DFT results

With r²SCAN, we obtain for CaSc2Au3 (P4/mmm) a reflectance at a wavelength of 450 nm of 35 %, a reflectance at a wavelength of 550 nm of 34 %, a reflectance at a wavelength of 633 nm of 55 % and a reflectance at a wavelength of 650 nm of 58 %. Calculations on Hf2TiRh3 (Immm) with r²SCAN yield a reflectance at a wavelength of 450 nm of 49 %, a reflectance at a wavelength of 550 nm of 51 %, a reflectance at a wavelength of 633 nm of 52 % and a reflectance at a wavelength of 650 nm of 52 %. With r²SCAN, we obtain for Nb4SnC2N (P-6m2) a reflectance at a wavelength of 450 nm of 48 %, a reflectance at a wavelength of 550 nm of 51 %, a reflectance at a wavelength of 633 nm of 52 % and a reflectance at a wavelength of 650 nm of 52 %. Calculations on Rb3Ag2Br7 (I4/mmm) with r2SCAN+rVV10 yield a reflectance at a wavelength of 450 nm of 1 %, a reflectance at a wavelength of 550 nm of 5 %, a reflectance at a wavelength of 633 nm of 19 % and a reflectance at a wavelength of 650 nm of 26 %. With r²SCAN, we obtain for La2RhIr3Ga4 (P-4m2) a reflectance at a wavelength of 450 nm of 54 %, a reflectance at a wavelength of 550 nm of 55 %, a reflectance at a wavelength of 633 nm of 52 % and a reflectance at a wavelength of 650 nm of 53 %. Calculations on LaMg7Ni5 (Imm2) with r²SCAN yield a reflectance at a wavelength of 450 nm of 55 %, a reflectance at a wavelength of 550 nm of 55 %, a reflectance at a wavelength of 633 nm of 60 % and a reflectance at a wavelength of 650 nm of 61 %. Calculations on In3SbS2 (Pmn2_1) with r2SCAN+rVV10 yield a reflectance at a wavelength of 450 nm of 43 %, a reflectance at a wavelength of 550 nm of 45 %, a reflectance at a wavelength of 633 nm of 42 % and a reflectance at a wavelength of 650 nm of 42 %. Calculations on CaLaAu2Sb2 (P6_3/mmc) with r2SCAN+rVV10 yield a reflectance at a wavelength of 450 nm of 47 %, a reflectance at a wavelength of 550 nm of 37 %, a reflectance at a wavelength of 633 nm of 37 % and a reflectance at a wavelength of 650 nm of 38 %. With r²SCAN, we obtain for YAuSi (Immm) a reflectance at a wavelength of 450 nm of 40 %, a reflectance at a wavelength of 550 nm of 50 %, a reflectance at a wavelength of 633 nm of 59 % and a reflectance at a wavelength of 650 nm of 58 %. Calculations on NiPtS4 (C2/m) with r2SCAN+rVV10 yield a reflectance at a wavelength of 450 nm of 48 %, a reflectance at a wavelength of 550 nm of 46 %, a reflectance at a wavelength of 633 nm of 48 % and a reflectance at a wavelength of 650 nm of 48 %. Calculations on strontium hexaboride (Pm-3m) with r²SCAN yield a reflectance at a wavelength of 450 nm of 33 %, a reflectance at a wavelength of 550 nm of 32 %, a reflectance at a wavelength of 633 nm of 28 % and a reflectance at a wavelength of 650 nm of 28 %. Calculations on ScPd5Ga2 (I4/mmm) with r²SCAN yield a reflectance at a wavelength of 450 nm of 59 %, a reflectance at a wavelength of 550 nm of 52 %, a reflectance at a wavelength of 633 nm of 49 % and a reflectance at a wavelength of 650 nm of 49 %. Calculations on YRhCu4 (Cmmm) with r²SCAN yield a reflectance at a wavelength of 450 nm of 62 %, a reflectance at a wavelength of 550 nm of 69 %, a reflectance at a wavelength of 633 nm of 68 % and a reflectance at a wavelength of 650 nm of 68 %. With r²SCAN, we obtain for Zr4TiCo (P4/mcc) a reflectance at a wavelength of 450 nm of 57 %, a reflectance at a wavelength of 550 nm of 57 %, a reflectance at a wavelength of 633 nm of 59 % and a reflectance at a wavelength of 650 nm of 59 %. Calculations on Mg3InSn (P2_1/m) with r²SCAN yield a reflectance at a wavelength of 450 nm of 84 %, a reflectance at a wavelength of 550 nm of 83 %, a reflectance at a wavelength of 633 nm of 83 % and a reflectance at a wavelength of 650 nm of 83 %. With r²SCAN, we obtain for MnNi4Au (F-43m) a reflectance at a wavelength of 450 nm of 54 %, a reflectance at a wavelength of 550 nm of 58 %, a reflectance at a wavelength of 633 nm of 62 % and a reflectance at a wavelength of 650 nm of 63 %. With r²SCAN, we obtain for YNiIn (Pnma) a reflectance at a wavelength of 450 nm of 52 %, a reflectance at a wavelength of 550 nm of 55 %, a reflectance at a wavelength of 633 nm of 58 % and a reflectance at a wavelength of 650 nm of 58 %. With r²SCAN, we obtain for CaYAg6 (C2/m) a reflectance at a wavelength of 450 nm of 57 %, a reflectance at a wavelength of 550 nm of 58 %, a reflectance at a wavelength of 633 nm of 63 % and a reflectance at a wavelength of 650 nm of 65 %. Calculations on ZrPd4Al3 (R-3m) with r²SCAN yield a reflectance at a wavelength of 450 nm of 42 %, a reflectance at a wavelength of 550 nm of 48 %, a reflectance at a wavelength of 633 nm of 52 % and a reflectance at a wavelength of 650 nm of 54 %. With r²SCAN, we obtain for SrPd3P2 (C2/m) a reflectance at a wavelength of 450 nm of 39 %, a reflectance at a wavelength of 550 nm of 42 %, a reflectance at a wavelength of 633 nm of 55 % and a reflectance at a wavelength of 650 nm of 56 %. Calculations on Zr3Co2PtAl3 (P-62m) with r²SCAN yield a reflectance at a wavelength of 450 nm of 56 %, a reflectance at a wavelength of 550 nm of 60 %, a reflectance at a wavelength of 633 nm of 59 % and a reflectance at a wavelength of 650 nm of 60 %. With r²SCAN, we obtain for BaAg2Au2 (I4/mmm) a reflectance at a wavelength of 450 nm of 44 %, a reflectance at a wavelength of 550 nm of 59 %, a reflectance at a wavelength of 633 nm of 50 % and a reflectance at a wavelength of 650 nm of 50 %. Calculations on CaCoRuC2 (I-4m2) with r²SCAN yield a reflectance at a wavelength of 450 nm of 37 %, a reflectance at a wavelength of 550 nm of 39 %, a reflectance at a wavelength of 633 nm of 42 % and a reflectance at a wavelength of 650 nm of 42 %. Calculations on LaMgRu (C2/m) with r²SCAN yield a reflectance at a wavelength of 450 nm of 53 %, a reflectance at a wavelength of 550 nm of 54 %, a reflectance at a wavelength of 633 nm of 58 % and a reflectance at a wavelength of 650 nm of 58 %. With r²SCAN, we obtain for V2W (P-3m1) a reflectance at a wavelength of 450 nm of 55 %, a reflectance at a wavelength of 550 nm of 56 %, a reflectance at a wavelength of 633 nm of 56 % and a reflectance at a wavelength of 650 nm of 56 %. Calculations on Pt3Cd (Pm-3m) with r²SCAN yield a reflectance at a wavelength of 450 nm of 57 %, a reflectance at a wavelength of 550 nm of 66 %, a reflectance at a wavelength of 633 nm of 67 % and a reflectance at a wavelength of 650 nm of 67 %. With r²SCAN, we obtain for Mg3GaSn2 (C2/c) a reflectance at a wavelength of 450 nm of 80 %, a reflectance at a wavelength of 550 nm of 77 %, a reflectance at a wavelength of 633 nm of 75 % and a reflectance at a wavelength of 650 nm of 75 %. With r²SCAN, we obtain for La2Au3SnGe4 (P-4m2) a reflectance at a wavelength of 450 nm of 57 %, a reflectance at a wavelength of 550 nm of 58 %, a reflectance at a wavelength of 633 nm of 61 % and a reflectance at a wavelength of 650 nm of 61 %. Calculations on ScRhPdAl (F-43m) with r²SCAN yield a reflectance at a wavelength of 450 nm of 38 %, a reflectance at a wavelength of 550 nm of 33 %, a reflectance at a wavelength of 633 nm of 52 % and a reflectance at a wavelength of 650 nm of 55 %. With r2SCAN+rVV10, we obtain for La6Ge2SiTe3 (C2/m) a reflectance at a wavelength of 450 nm of 36 %, a reflectance at a wavelength of 550 nm of 33 %, a reflectance at a wavelength of 633 nm of 29 % and a reflectance at a wavelength of 650 nm of 31 %. Calculations on PdRuTe4 (P2_1/c) with r²SCAN yield a reflectance at a wavelength of 450 nm of 47 %, a reflectance at a wavelength of 550 nm of 47 %, a reflectance at a wavelength of 633 nm of 48 % and a reflectance at a wavelength of 650 nm of 48 %. Calculations on YbMgCd2 (Fm-3m) with r²SCAN yield a reflectance at a wavelength of 450 nm of 60 %, a reflectance at a wavelength of 550 nm of 60 %, a reflectance at a wavelength of 633 nm of 56 % and a reflectance at a wavelength of 650 nm of 56 %.